First-principles data

At the PBEsol on r²SCAN geometries level, the recoil ejection of HBr from the surface of initially bare monoclinic HfO2(-111), then modified (added HBr: 6.9 per nm²) (kick along the outward normal to the group HBr as a whole, which has no covalent bonds to the surface and whose Br is outermost, 1.31 nm² cell at 0 K) (remark: not checked against measurements) shows a ΔE for removal of neutral HBr to infinity (all atoms frozen) of 0.43 eV.